Computed values

- bismuth selenide chloride in No. 186, in the BiSeBr lattice: r2SCAN+D4 calculated band gap 1.70 eV
- Ba2HfZrO6 in No. 123, -2.4% equibiaxial strain in (001): DFT-HSE06 calculated band gap 4.85 eV